DFT results

| Crystal | Functional | Remark | log10 of the forward rate constant in s⁻¹ at 200 °C | log10 of the forward rate constant in s⁻¹ at 300 °C | log10 of the forward rate constant in s⁻¹ at 400 °C | log10 of the reverse rate constant in s⁻¹ at 300 °C, per site at unit coverages |
|---|---|---|---|---|---|---|
| SiH3OCH(CH3)2* → SiH2OCH(CH3)2* + H* on Si/Ti-terminated Ti5Si3(0001) | harmonic transition-state theory on rev-vdW-DF2 | this method missed its lab check on barriers; the program warned about an electronic state; the saddle has no imaginary mode on a rigid slab; the barrier may be too low, as DFT didn't follow the whole path; it probably has a faster way to split; the saddle is mainly another motion than the bond's breaking | 9.7 | 10.3 | 10.7 | 1.0 |